Calculated properties

Task: estimate the PBEsol result for Al3PN2 [I-4m2] (remark: without LO-TO splitting).
Answer: highest optical phonon frequency at Γ 646 cm⁻¹